Computed values

compound; symmetry; case; theory; remark; result
trigonal C3SiTiW; P3m1, trigonal; (11-20) slab, 6.3-Å-thick slab; PBEsol+DMFT; -; "largest persistent d-electron local moment in the paramagnet 0.110 Bohr magnetons; instantaneous d-shell moment (maximum over sites) 1.487 Bohr magnetons; quasiparticle mass enhancement 1/Z 1.049"
trigonal Si15Sn; P3m1, trigonal; neutral Si-site vacancy (V_Si) (site 11 of 15), in the tin-rich limit, using a cell of 64 atoms; PBEsol; doubtful: the cells may differ in a second way, such as a distortion that only some of them made, so their differences needn't come from the stated change; defect formation energy 2.7 eV